amorphous HfO$_{2}$ surface with an OH density of 6.7 nm⁻², reaction [C4H10O3Si]H* + HfCl4 → [C4H10O3Si]HfCl3* + HCl at a full inhibitor layer of butyltrihydroxysilane (bound by Si(nBu)(OH)3 + OH* → SiC4H11O3* + H2O; 4.2 per nm²), less one molecule per cell,, 1.19 nm² cell, gas at 10 Pa by transition-state theory on r²SCAN+rVV10 (remark: not checked against measurements; an unconfirmed saddle; one patch of a glass that a learned potential made; the reference layer relaxed to a lower form; with estimated vibrations) → log10 of the net rate per site in s⁻¹ at 150 °C, for this reaction in the absence of competing ones -2.5, log10 of the net rate per site in s⁻¹ at 250 °C, for this reaction in the absence of competing ones 0.6, log10 of the net rate per site in s⁻¹ at 350 °C, for this reaction in the absence of competing ones 2.2